Computed values

According to DFT-PBE, AlIn2P2Sb (I-4m2, No. 119) has a cell parameter a of 4.256 angstrom, a c of 18.03 angstrom, a theoretical density of 4.478 g/cm³, a mean NN distance of 2.556 angstrom, a minimum first-shell distance around Al of 2.450 angstrom and a maximum distance from Al to its first-shell neighbors of 2.450 angstrom.